DFT-PBE gives the orthorhombic ordered Ta0.5Nb0.5Sb (0 1 0) surface (Imm2, orthorhombic) (9.3 Å film) (remark: doubtful: it includes the strain energy of another functional's geometry) a surface energy of 1.6 J/m2.
SCAN predicts that the orthorhombic GaAl2As3 (0 1 0) surface (Imm2, orthorhombic) (6.1 Å film) has an electron affinity of 4.8 eV.
DFT-PBE predicts that the orthorhombic Fe5Co (0 1 0) surface (Cmmm, orthorhombic) (4.0 Å film) has a net magnetic moment of 2.5 μB/atom.
DFT (LDA) gives the (11-20) surface of Mg2PCl (P-6m2) (11.2 Å film) an ionization energy of 5.2 eV.